{"formula": "protolytic elimination of CH₄ from Al(CH₃)₂(NH₂) + NH₃ to form Al(CH₃)(NH₂)₂ in the gas phase", "xc": "ωB97X-D3(BJ)", "Al–N internuclear separation for the new bond in the first-listed product [Å]": 1.78, "BO_Mayer(Al–N) of the new bond in product 1": 1.17, "first product's Hirshfeld charge on aluminum [e]": 0.58, "newly formed H–C bond distance in product 2 [Å]": 1.10, "Mayer bond order between the newly bonded H and C atoms in the second product": 1.00}